Computed values

[HISS] a Si dangling bond (backed by three Si) with added SH near the interface of HfO2 on Si(001), 0.6 Å into the Si from interface 1, the upper (001) face of Si against HfO2 (remark: one site in one model; the site was built around H, so may be tight; a lower structure may be missing; not checked against measurements): passivation reaction energy (negative if exothermic) exchanging atoms with orthorhombic S8 and H2 molecules (Fermi level at mid-gap of Si) = -0.95 eV, passivation reaction energy ΔE_r (products minus reactants, H2S source, 1/2 H2 by-product, E_F at mid-gap of Si) = -0.45 eV
[HSE06 hybrid DFT] Si dangling bond (backed by one Ge, one O and one Si) with added SH near the interface of HfO2/SiO2 on Si0.75Ge0.25(001) strained to Si, 0.6 Å into the Si0.75Ge0.25 from interface 1, its upper (001) face against SiO2 (remark: one site in one model; the site was built around H, so may be tight; a lower structure may be missing; not checked against measurements): passivation reaction energy (negative if exothermic) exchanging atoms with orthorhombic S8 and H2 molecules (Fermi level at mid-gap of Si0.75Ge0.25) = -1.38 eV, passivation reaction energy (negative if exothermic) from H2S, releasing 1/2 H2 (Fermi level at mid-gap of Si0.75Ge0.25) = -0.95 eV